Relaxed structures from a DFT study of these cases, among others:
- a parallel bilayer of MgCl2 on SnS2 in AbC AbC stacking; sites lettered from the bottom, anions in capitals, strained to a common lattice
- a parallel bilayer of MgCl2 on SnS2 in AbC BcA stacking; sites lettered from the bottom, anions in capitals, strained to a common lattice
- a parallel bilayer of MgCl2 on SnS2 midway between AbC AbC and AbC BcA stacking; sites lettered from the bottom, anions in capitals, strained to a common lattice
- a parallel bilayer of MgCl2 on SnS2 in AbC CaB stacking; sites lettered from the bottom, anions in capitals, strained to a common lattice
- a parallel bilayer of MgCl2 on SnS2 sliding from AbC AbC to AbC BcA stacking; sites lettered from the bottom, anions in capitals, strained to a common lattice
- a parallel bilayer of MgCl2 on SnS2 with its upper layer shifted 1/6 of the cell's long diagonal from AbC CaB stacking; sites lettered from the bottom, anions in capitals, strained to a common lattice
- a parallel bilayer of MgCl2 on SnS2 with its upper layer shifted 5/12 of the cell's long diagonal from AbC CaB stacking; sites lettered from the bottom, anions in capitals, strained to a common lattice
- a parallel bilayer of MgCl2 on SnS2 with its upper layer shifted 7/12 of the cell's long diagonal from AbC CaB stacking; sites lettered from the bottom, anions in capitals, strained to a common lattice

They can include metastable forms, forms that only their symmetry keeps from distorting, and reference structures, such as a clean host or a free molecule. Many lattices were held, and may come from another functional.

A free-standing sheet (2 Cl and 1 Mg atoms), relaxed in r2SCAN+rVV10:
3
Lattice="3.1524 -1.8201 0 3.1524 1.8201 0 0 0 17" pbc="T T F"
Cl 0 0 7.141
Mg 2.102 0 8.5
Cl 4.203 0 9.859

A free-standing sheet (2 Cl, 1 Mg, 2 S and 1 Sn atoms), relaxed in r2SCAN+rVV10:
6
Lattice="3.1524 -1.8201 0 3.1524 1.8201 0 0 0 23" pbc="T T F"
S 0 0 6.798
Sn 2.102 0 8.271
S 4.203 0 9.744
Cl 4.203 0 13.483
Mg 0 0 14.842
Cl 2.102 0 16.201

A free-standing sheet (2 Cl, 1 Mg, 2 S and 1 Sn atoms), relaxed in r2SCAN+rVV10 with the layers' lateral shift held:
6
Lattice="3.1524 -1.8201 0 3.1524 1.8201 0 0 0 23" pbc="T T F"
S 0.004 0 6.923
Sn 2.104 0 8.396
S 4.197 0 9.869
Cl 5.261 0 13.358
Mg 1.049 0 14.717
Cl 3.148 0 16.076

A free-standing sheet (2 Cl, 1 Mg, 2 S and 1 Sn atoms), relaxed in r2SCAN+rVV10:
6
Lattice="3.1524 -1.8201 0 3.1524 1.8201 0 0 0 23" pbc="T T F"
S 0 0 7.095
Sn 2.102 0 8.568
S 4.203 0 10.041
Cl 0 0 13.187
Mg 2.102 0 14.545
Cl 4.203 0 15.904

A free-standing sheet (2 Cl, 1 Mg, 2 S and 1 Sn atoms), relaxed in r2SCAN+rVV10 with the layers' lateral shift held:
6
Lattice="3.1524 -1.8201 0 3.1524 1.8201 0 0 0 23" pbc="T T F"
S 6.302 0 7.067
Sn 2.1 0 8.539
S 4.207 0 10.012
Cl 0.522 0 13.215
Mg 2.628 0 14.573
Cl 4.731 0 15.933

A free-standing sheet (2 Cl, 1 Mg, 2 S and 1 Sn atoms), relaxed in r2SCAN+rVV10 with the layers' lateral shift held:
6
Lattice="3.1524 -1.8201 0 3.1524 1.8201 0 0 0 23" pbc="T T F"
S 6.303 0 7.043
Sn 2.101 0 8.515
S 4.205 0 9.988
Cl 1.05 0 13.24
Mg 3.153 0 14.597
Cl 5.255 0 15.957

A free-standing sheet (2 Cl, 1 Mg, 2 S and 1 Sn atoms), relaxed in r2SCAN+rVV10 with the layers' lateral shift held:
6
Lattice="3.1524 -1.8201 0 3.1524 1.8201 0 0 0 23" pbc="T T F"
S 0.001 0 7.064
Sn 2.102 0 8.537
S 4.202 0 10.009
Cl 1.578 0 13.218
Mg 3.677 0 14.576
Cl 5.778 0 15.935

A free-standing sheet (2 Cl, 1 Mg, 2 S and 1 Sn atoms), relaxed in r2SCAN+rVV10:
6
Lattice="3.1524 -1.8201 0 3.1524 1.8201 0 0 0 23" pbc="T T F"
S 0 0 7.093
Sn 2.102 0 8.565
S 4.203 0 10.037
Cl 2.102 0 13.19
Mg 4.203 0 14.547
Cl 0 0 15.907

A free-standing sheet (2 Cl, 1 Mg, 2 S and 1 Sn atoms), relaxed in r2SCAN+rVV10 with the layers' lateral shift held:
6
Lattice="3.1524 -1.8201 0 3.1524 1.8201 0 0 0 23" pbc="T T F"
S 6.302 0 6.922
Sn 2.1 0 8.395
S 4.208 0 9.868
Cl 3.146 0 13.359
Mg 5.256 0 14.718
Cl 1.055 0 16.077

A free-standing sheet (2 S and 1 Sn atoms), relaxed in rev-vdW-DF2:
3
Lattice="3.1701 -1.8302 0 3.1701 1.8302 0 0 0 17" pbc="T T F"
S 0 0 7.008
Sn 2.113 0 8.5
S 4.227 0 9.992

A free-standing sheet (2 Cl and 1 Mg atoms), relaxed in rev-vdW-DF2:
3
Lattice="3.1701 -1.8302 0 3.1701 1.8302 0 0 0 17" pbc="T T F"
Cl 0 0 7.134
Mg 2.113 0 8.5
Cl 4.227 0 9.866

A free-standing sheet (2 Cl, 1 Mg, 2 S and 1 Sn atoms), relaxed in rev-vdW-DF2:
6
Lattice="3.1701 -1.8302 0 3.1701 1.8302 0 0 0 23" pbc="T T F"
S 0 0 6.81
Sn 2.113 0 8.302
S 4.227 0 9.795
Cl 4.227 0 13.458
Mg 0 0 14.824
Cl 2.113 0 16.19

A free-standing sheet (2 Cl, 1 Mg, 2 S and 1 Sn atoms), relaxed in rev-vdW-DF2 with the layers' lateral shift held:
6
Lattice="3.1701 -1.8302 0 3.1701 1.8302 0 0 0 23" pbc="T T F"
S 0.004 0 6.924
Sn 2.116 0 8.416
S 4.22 0 9.909
Cl 5.291 0 13.343
Mg 1.055 0 14.709
Cl 3.165 0 16.075

A free-standing sheet (2 Cl, 1 Mg, 2 S and 1 Sn atoms), relaxed in rev-vdW-DF2:
6
Lattice="3.1701 -1.8302 0 3.1701 1.8302 0 0 0 23" pbc="T T F"
S 0 0 7.1
Sn 2.113 0 8.592
S 4.227 0 10.084
Cl 0 0 13.169
Mg 2.113 0 14.534
Cl 4.227 0 15.9

A free-standing sheet (2 Cl, 1 Mg, 2 S and 1 Sn atoms), relaxed in rev-vdW-DF2 with the layers' lateral shift held:
6
Lattice="3.1701 -1.8302 0 3.1701 1.8302 0 0 0 23" pbc="T T F"
S 6.337 0 7.068
Sn 2.112 0 8.559
S 4.232 0 10.052
Cl 0.525 0 13.201
Mg 2.643 0 14.566
Cl 4.758 0 15.932

A free-standing sheet (2 Cl, 1 Mg, 2 S and 1 Sn atoms), relaxed in rev-vdW-DF2 with the layers' lateral shift held:
6
Lattice="3.1701 -1.8302 0 3.1701 1.8302 0 0 0 23" pbc="T T F"
S 6.338 0 7.042
Sn 2.112 0 8.534
S 4.23 0 10.026
Cl 1.055 0 13.227
Mg 3.17 0 14.592
Cl 5.284 0 15.957

A free-standing sheet (2 Cl, 1 Mg, 2 S and 1 Sn atoms), relaxed in rev-vdW-DF2 with the layers' lateral shift held:
6
Lattice="3.1701 -1.8302 0 3.1701 1.8302 0 0 0 23" pbc="T T F"
S 0 0 7.061
Sn 2.114 0 8.553
S 4.226 0 10.045
Cl 1.587 0 13.208
Mg 3.698 0 14.573
Cl 5.81 0 15.938

A free-standing sheet (2 Cl, 1 Mg, 2 S and 1 Sn atoms), relaxed in rev-vdW-DF2:
6
Lattice="3.1701 -1.8302 0 3.1701 1.8302 0 0 0 23" pbc="T T F"
S 0 0 7.089
Sn 2.113 0 8.58
S 4.227 0 10.072
Cl 2.113 0 13.181
Mg 4.227 0 14.545
Cl 0 0 15.911

A free-standing sheet (2 Cl, 1 Mg, 2 S and 1 Sn atoms), relaxed in rev-vdW-DF2 with the layers' lateral shift held:
6
Lattice="3.1701 -1.8302 0 3.1701 1.8302 0 0 0 23" pbc="T T F"
S 6.337 0 6.921
Sn 2.111 0 8.413
S 4.232 0 9.906
Cl 3.164 0 13.346
Mg 5.285 0 14.712
Cl 1.061 0 16.078

A free-standing sheet (2 Cl and 1 Mg atoms), relaxed in optB86b-vdW:
3
Lattice="3.1643 -1.8269 0 3.1643 1.8269 0 0 0 17" pbc="T T F"
Cl 0 0 7.132
Mg 2.11 0 8.5
Cl 4.219 0 9.868

A free-standing sheet (2 Cl, 1 Mg, 2 S and 1 Sn atoms), relaxed in optB86b-vdW:
6
Lattice="3.1643 -1.8269 0 3.1643 1.8269 0 0 0 23" pbc="T T F"
S 0 0 6.811
Sn 2.11 0 8.304
S 4.219 0 9.798
Cl 4.219 0 13.451
Mg 0 0 14.82
Cl 2.11 0 16.188

A free-standing sheet (2 Cl, 1 Mg, 2 S and 1 Sn atoms), relaxed in optB86b-vdW with the layers' lateral shift held:
6
Lattice="3.1643 -1.8269 0 3.1643 1.8269 0 0 0 23" pbc="T T F"
S 0.005 0 6.926
Sn 2.112 0 8.419
S 4.212 0 9.912
Cl 5.282 0 13.337
Mg 1.053 0 14.705
Cl 3.159 0 16.074

A free-standing sheet (2 Cl, 1 Mg, 2 S and 1 Sn atoms), relaxed in optB86b-vdW:
6
Lattice="3.1643 -1.8269 0 3.1643 1.8269 0 0 0 23" pbc="T T F"
S 0 0 7.095
Sn 2.11 0 8.588
S 4.219 0 10.08
Cl 0 0 13.169
Mg 2.11 0 14.536
Cl 4.219 0 15.904

A free-standing sheet (2 Cl, 1 Mg, 2 S and 1 Sn atoms), relaxed in optB86b-vdW with the layers' lateral shift held:
6
Lattice="3.1643 -1.8269 0 3.1643 1.8269 0 0 0 23" pbc="T T F"
S 6.325 0 7.065
Sn 2.108 0 8.558
S 4.224 0 10.051
Cl 0.524 0 13.199
Mg 2.638 0 14.566
Cl 4.749 0 15.934

A free-standing sheet (2 Cl, 1 Mg, 2 S and 1 Sn atoms), relaxed in optB86b-vdW with the layers' lateral shift held:
6
Lattice="3.1643 -1.8269 0 3.1643 1.8269 0 0 0 23" pbc="T T F"
S 6.327 0 7.039
Sn 2.109 0 8.531
S 4.222 0 10.024
Cl 1.054 0 13.225
Mg 3.165 0 14.592
Cl 5.275 0 15.96

A free-standing sheet (2 Cl, 1 Mg, 2 S and 1 Sn atoms), relaxed in optB86b-vdW with the layers' lateral shift held:
6
Lattice="3.1643 -1.8269 0 3.1643 1.8269 0 0 0 23" pbc="T T F"
S 0 0 7.059
Sn 2.11 0 8.551
S 4.218 0 10.044
Cl 1.584 0 13.205
Mg 3.691 0 14.572
Cl 5.8 0 15.941

A free-standing sheet (2 Cl, 1 Mg, 2 S and 1 Sn atoms), relaxed in optB86b-vdW:
6
Lattice="3.1643 -1.8269 0 3.1643 1.8269 0 0 0 23" pbc="T T F"
S 0 0 7.085
Sn 2.11 0 8.577
S 4.219 0 10.07
Cl 2.11 0 13.179
Mg 4.219 0 14.546
Cl 0 0 15.914

A free-standing sheet (2 Cl, 1 Mg, 2 S and 1 Sn atoms), relaxed in optB86b-vdW with the layers' lateral shift held:
6
Lattice="3.1643 -1.8269 0 3.1643 1.8269 0 0 0 23" pbc="T T F"
S 6.325 0 6.923
Sn 2.107 0 8.416
S 4.225 0 9.909
Cl 3.157 0 13.34
Mg 5.276 0 14.708
Cl 1.06 0 16.076

A free-standing sheet (2 S and 1 Sn atoms), relaxed in LDA:
3
Lattice="3.1162 -1.7991 0 3.1162 1.7991 0 0 0 17" pbc="T T F"
S 0 0 7.022
Sn 2.077 0 8.5
S 4.155 0 9.978

A free-standing sheet (2 Cl and 1 Mg atoms), relaxed in LDA:
3
Lattice="3.1162 -1.7991 0 3.1162 1.7991 0 0 0 17" pbc="T T F"
Cl 0 0 7.15
Mg 2.077 0 8.5
Cl 4.155 0 9.85

A free-standing sheet (2 Cl, 1 Mg, 2 S and 1 Sn atoms), relaxed in LDA:
6
Lattice="3.1162 -1.7991 0 3.1162 1.7991 0 0 0 23" pbc="T T F"
S 0 0 6.866
Sn 2.077 0 8.344
S 4.155 0 9.824
Cl 4.155 0 13.433
Mg 0 0 14.784
Cl 2.077 0 16.134

A free-standing sheet (2 Cl, 1 Mg, 2 S and 1 Sn atoms), relaxed in LDA with the layers' lateral shift held:
6
Lattice="3.1162 -1.7991 0 3.1162 1.7991 0 0 0 23" pbc="T T F"
S 0.003 0 6.989
Sn 2.079 0 8.467
S 4.15 0 9.947
Cl 5.199 0 13.31
Mg 1.037 0 14.66
Cl 3.113 0 16.01

A free-standing sheet (2 Cl, 1 Mg, 2 S and 1 Sn atoms), relaxed in LDA:
6
Lattice="3.1162 -1.7991 0 3.1162 1.7991 0 0 0 23" pbc="T T F"
S 0 0 7.186
Sn 2.077 0 8.664
S 4.155 0 10.144
Cl 0 0 13.113
Mg 2.077 0 14.463
Cl 4.155 0 15.814

A free-standing sheet (2 Cl, 1 Mg, 2 S and 1 Sn atoms), relaxed in LDA with the layers' lateral shift held:
6
Lattice="3.1162 -1.7991 0 3.1162 1.7991 0 0 0 23" pbc="T T F"
S 6.229 0 7.15
Sn 2.076 0 8.628
S 4.16 0 10.108
Cl 0.516 0 13.149
Mg 2.598 0 14.5
Cl 4.676 0 15.85

A free-standing sheet (2 Cl, 1 Mg, 2 S and 1 Sn atoms), relaxed in LDA with the layers' lateral shift held:
6
Lattice="3.1162 -1.7991 0 3.1162 1.7991 0 0 0 23" pbc="T T F"
S 6.23 0 7.121
Sn 2.077 0 8.599
S 4.157 0 10.078
Cl 1.038 0 13.178
Mg 3.116 0 14.529
Cl 5.194 0 15.879

A free-standing sheet (2 Cl, 1 Mg, 2 S and 1 Sn atoms), relaxed in LDA with the layers' lateral shift held:
6
Lattice="3.1162 -1.7991 0 3.1162 1.7991 0 0 0 23" pbc="T T F"
S 0 0 7.145
Sn 2.078 0 8.623
S 4.155 0 10.102
Cl 1.559 0 13.154
Mg 3.635 0 14.504
Cl 5.712 0 15.854

A free-standing sheet (2 Cl, 1 Mg, 2 S and 1 Sn atoms), relaxed in LDA:
6
Lattice="3.1162 -1.7991 0 3.1162 1.7991 0 0 0 23" pbc="T T F"
S 0 0 7.18
Sn 2.077 0 8.657
S 4.155 0 10.137
Cl 2.077 0 13.121
Mg 4.155 0 14.47
Cl 0 0 15.82

A free-standing sheet (2 Cl, 1 Mg, 2 S and 1 Sn atoms), relaxed in LDA with the layers' lateral shift held:
6
Lattice="3.1162 -1.7991 0 3.1162 1.7991 0 0 0 23" pbc="T T F"
S 6.23 0 6.987
Sn 2.076 0 8.465
S 4.158 0 9.944
Cl 3.112 0 13.312
Mg 5.195 0 14.663
Cl 1.042 0 16.013

A free-standing sheet (2 Cl, 1 Mg, 2 S and 1 Sn atoms), relaxed in r2SCAN+rVV10 with the layers' lateral shift held:
6
Lattice="3.1524 -1.8201 0 3.1524 1.8201 0 0 0 23" pbc="T T F"
S 3.152 1.816 6.989
Sn 2.101 -0.002 8.462
S 4.205 0.006 9.934
Cl 1.05 0.449 13.294
Mg 3.153 0.457 14.652
Cl 5.255 0.46 16.011
